DFT results

Compound  Space group  Case  Method  Remark  Binding energy (positive if bound) for neutral pair from neutral constituents [eV]
InGaZnO4  P2/m  N on O's site next to a vacancy of In, an ordered alloy  hybrid DFT (HSE06)  the host may rearrange around v_In(0)  3.17